Formula, Case, Theory, Remark, Result
O-deficient site (V_O) with added S close to the a-HfO2/a-InGaZn4O7 interface, 0.2 Å into the amorphous HfO2 from interface 1, HISS, one site in one model; the defect moves or rebonds away from this site; a lower structure may be missing; the passivant doesn't stay bonded at the defect; includes a wider rearrangement of the stack; an unsure charge correction; its depth differs with its charge; not checked against measurements, "reaction energy for defect passivation referenced to orthorhombic S8 (negative for exothermic), Fermi level at gap centre of amorphous InGaZn4O7 -2.71 eV; H2S passivation energy with H2 as by-product, negative when exothermic, Fermi level mid-gap in amorphous InGaZn4O7 -2.21 eV"
an O vacancy with added S near the interface of amorphous SiO2 on amorphous InGaZnO4, 1.6 Å into the amorphous SiO2 from interface 1, HSE06, one site in one model; not checked against measurements, "reaction energy for defect passivation referenced to orthorhombic S8 (negative for exothermic), Fermi level at gap centre of amorphous InGaZnO4 1.61 eV; H2S passivation energy with H2 as by-product, negative when exothermic, Fermi level mid-gap in amorphous InGaZnO4 2.04 eV"